crystal  symmetry  case  theory  remark  result
Al2MnWO8  Cmmm, #65  cadmium-for-aluminum substitution (Cd_Al), 1 in 4  LDA  -  net magnetic moment of the simulation cell (spin only) 5 μ_B; highest spin moment of any atom 2.543 μ_B
K3InP2  C2/c, #15  tellurium-for-phosphorus substitution (Te_P), 1 in 8  LDA  doubtful  net magnetic moment of the simulation cell (spin only) 0.260 μ_B; highest spin moment of any atom 0.021 μ_B
digallium pentatelluride  I4/m, #87  tantalum-for-gallium substitution (Ta_Ga), 1 in 8  r2SCAN  -  net magnetic moment of the simulation cell (spin only) 1.999 μ_B; highest spin moment of any atom 1.156 μ_B
α-vanadium pentoxide  -  manganese-for-vanadium substitution (Mn_V), 1 in 8  TM  -  net magnetic moment of the simulation cell (spin only) 2 μ_B; highest spin moment of any atom 1.677 μ_B
red lead  Pbam, #55  copper-for-lead substitution (Cu_Pb) (site 2 of 2), 1 in 12  r2SCAN  -  net magnetic moment of the simulation cell (spin only) 1 μ_B; highest spin moment of any atom 0.620 μ_B
silver indium telluride  I-42d, #122  tantalum-for-silver substitution (Ta_Ag), 12.5% Ta  Hartree-Fock  doubtful: the moment doesn't fit the electron count, so bands are partly filled on this k-mesh  net magnetic moment of the simulation cell (spin only) 1.75 μ_B; highest spin moment of any atom 1.503 μ_B
Na2LiIrCl6  R3, #146  cadmium-for-sodium substitution (Cd_Na) (site 1 of 2), 1 in 8  mBEEF  -  net magnetic moment of the simulation cell (spin only) 0.995 μ_B; highest spin moment of any atom 0.203 μ_B
KTlPb2Br6  R3, #146  sulfur-for-bromine substitution (S_Br) (site 1 of 2), 1 in 18  r²SCAN+rVV10  -  net magnetic moment of the simulation cell (spin only) 1 μ_B; highest spin moment of any atom 0.390 μ_B
thortveitite-type indium germanate  C2/m, #12  chromium-for-germanium substitution (Cr_Ge), 1 in 8  vdW-DF-cx  -  net magnetic moment of the simulation cell (spin only) 1.998 μ_B; highest spin moment of any atom 1.707 μ_B
γ-tungsten trioxide  -  germanium-for-tungsten substitution (Ge_W) (site 2 of 2), 1 in 8  LAK  -  net magnetic moment of the simulation cell (spin only) 2 μ_B; highest spin moment of any atom 0.686 μ_B
CuGaTi2O6  R3, #146  palladium-for-copper substitution (Pd_Cu), 1 in 4  PBEsol  -  net magnetic moment of the simulation cell (spin only) 1 μ_B; highest spin moment of any atom 0.678 μ_B
Ti3Rh2Au  P4/mmm, #123  niobium-for-titanium substitution (Nb_Ti) (next to 8 Rh and 4 Ti), 1 in 12  PBEsol  doubtful  net magnetic moment of the simulation cell (spin only) 0.000 μ_B
BaCu2O2  I41/amd, #141  hafnium-for-copper substitution (Hf_Cu), 1 in 12  r2SCAN  doubtful  net magnetic moment of the simulation cell (spin only) 0.408 μ_B; highest spin moment of any atom 0.100 μ_B
cubic zirconium vanadate  Pa-3, #205  gallium-for-zirconium substitution (Ga_Zr), 1 in 4  N12-SX  -  net magnetic moment of the simulation cell (spin only) 1 μ_B; highest spin moment of any atom 0.106 μ_B
ordered CdSe0.5Te0.5  P3m1, #156  bismuth-for-cadmium substitution (Bi_Cd) (next to 1 Se and 3 Te), 1 in 16  r²SCAN+D3(BJ)-ATM  doubtful: the moment doesn't fit the electron count, so bands are partly filled on this k-mesh  net magnetic moment of the simulation cell (spin only) 0.778 μ_B; highest spin moment of any atom 0.268 μ_B
MnN2Cl2  C2/m, #12  neutral nitrogen vacancy defect (Vac_N), 35-atom cell  r²SCAN+rVV10  not the ground state  net magnetic moment of the simulation cell (spin only) 38 μ_B; highest spin moment of any atom 4.573 μ_B